Computed values

amorphous Ta60Al15N25, melt-quenched
functional: DFT-PBEsol
remark: a learned potential made the glass
Al-to-closest-Al separation (typ.): 2.75 Å
typical nearest-neighbour distance from Al to N: 2.96 Å
typical nearest-neighbour distance from Al to Ta: 2.69 Å
N-to-closest-N separation (typ.): 2.82 Å
typical nearest-neighbour distance from N to Ta: 2.07 Å
Ta-to-closest-Ta separation (typ.): 2.78 Å